Computed values

optB88-vdW run on SnSbF (P-6m2) (remark: doubtful) finished: ⟨v_F⟩ = 5.965 10⁵ m/s
r²SCAN run on trigonal HgMnPI (#156) finished: ⟨v_F⟩ = 2.796 10⁵ m/s, largest on-site spin moment = 3.505 Bohr magnetons
revPBE run on Mg2CdPb (F-43m), on the lattice of Li2CdPb (remark: doubtful) finished: ⟨v_F⟩ = 8.994 10⁵ m/s
LDA (VWN) run on tetragonal In2LuSi (#123) finished: ⟨v_F⟩ = 7.397 10⁵ m/s